Within r²SCAN, the (0001) surface of Hf2TlN (space group P63/mmc) is found to have a surface energy of 1.6 J/m².

distrontium diborate (space group P2₁/c) was studied in an optimally tuned hybrid (PBE-based, with a spin-orbit correction), where its calculated excess of the least direct gap over the band gap, by the optimally tuned hybrid equals 0.00 eV.